Computed values

r²SCAN gives Mo on the Cr site ($\mathrm{Mo_{Cr}}$) in CrMn$_{3}$V$_{4}$ (P4/mmm) (substitution level 1/4) (remark: doubtful: the average over energy may be far from the value at the Fermi level itself, and can even change the other way) a density of states within about 0.4 eV of the Fermi level of 0.526 states/eV per atom.
HSEsol gives D019 Ir$_{3}$W a density of states within about 0.4 eV of the Fermi level of 0.425 states/eV per atom.
HSE06 gives Cu$_{6}$Ga$_{2}$TaTi$_{3}$ (Cm) a density of states within about 0.4 eV of the Fermi level of 0.407 states/eV per atom, a spin polarisation near the Fermi level of -12.25 % and a largest spin moment on one atom of 1.303 μB.
GGA-PBEsol predicts that NpSbTe (P4/nmm) has a density of states within about 0.4 eV of the Fermi level of 2.293 states/eV per atom, a spin polarisation near the Fermi level of 89.29 % and a largest spin moment on one atom of 3.593 μB.
r²SCAN-L gives Hf2S (P63/mmc) a density of states within about 0.4 eV of the Fermi level of 0.456 states/eV per atom.
HSE06+D3(BJ) predicts that S$_{2}$Se$_{2}$VW (P1) has a density of states within about 0.4 eV of the Fermi level of 0.365 states/eV per atom.
r²SCAN gives Mo substituting for W (next to 4 Ge and 6 Si) in W5Ge4Si6 (I4mm) (10% Mo) a density of states within about 0.4 eV of the Fermi level of 0.150 states/eV per atom.
v2-sregTM predicts that a neutral O interstitial defect ($\mathrm{O_{i}}$) in C$_{5}$Hf$_{2}$Nb$_{2}$W (R3m) (40 atoms/cell) has a density of states within about 0.4 eV of the Fermi level of 0.282 states/eV per atom.
r²SCAN predicts that Cd on the Mg site (CdMg) in Mg$_{4}$SrY$_{3}$ (P4/mmm) (substitution level 1/16) has a density of states within about 0.4 eV of the Fermi level of 0.910 states/eV per atom.
r²SCAN predicts that RhBi2 (P-1) has a density of states within about 0.4 eV of the Fermi level of 0.283 states/eV per atom.
optPBE-vdW gives CuTi$_{2}$V$_{2}$ (Fmmm) a density of states within about 0.4 eV of the Fermi level of 1.249 states/eV per atom.
vdW-DF-cx gives Heusler AlNi$_{2}$V a density of states within about 0.4 eV of the Fermi level of 1.064 states/eV per atom.